formula; space group; system; theory; result
tetragonal CeTiO₄; I4₁/amd; -; HSE06; calculated band gap 3.38 eV
rhombohedral Ca₃Cu₂S₂F₄; R-3m; -; optB86b-vdW; volume 15.1 Å³/atom
orthorhombic BiAsO₃; Pna2₁; -; PBEsol; formation energy -1.25 eV/atom
tetragonal Sr₂MgMoO₆; -; -; HSE06; formation energy -2.67 eV/atom
SrCuGa; P-6m2; -; r2SCAN; "density 5.16 g/cm³; energy above competing phases 60 meV/atom; cohesive energy 3.14 eV/atom; states at Fermi level 0.60 per eV per atom"
trigonal Zn₁₄I₂O₂₁; P-31m; -; r2SCAN; "density 6.01 g/cm³; cohesive energy 3.41 eV/atom; states at Fermi level 0.02 per eV per atom"
tetragonal CrSI; P4₂/mmc; -; r2SCAN+rVV10; energy above competing phases 45 meV/atom
tetragonal Na₄UOS₄; I4/m; -; r2SCAN; "density 3.13 g/cm³; cohesive energy 4.09 eV/atom"
orthorhombic Zn₂Ga₇P₉; Imm2; -; PBEsol, quasi-harmonic to first order; "mean linear thermal expansion at 300 K by PBEsol 5.9 10⁻⁶/K; mean linear thermal expansion from 300 to 1000 K by PBEsol 6.9 10⁻⁶/K; mean Grüneisen parameter at 300 K by PBEsol 0.77; thermal pressure coefficient at 300 K by PBEsol 1.43 MPa/K"
zinc-blende TcN; -; -; r2SCAN+rVV10; volume 11.7 Å³/atom
orthorhombic LiPbO(OH); Pmn2₁; -; r2SCAN; "density 6.65 g/cm³; energy above competing phases 9 meV/atom; cohesive energy 3.94 eV/atom"
tetragonal ZnBe₃Se₄; I-42m; temperature: 300, bands: hse06, carriers: holes, doping: 19; strained cells' levels (r2SCAN, without spin-orbit coupling); holes' deformation potential 1.7 eV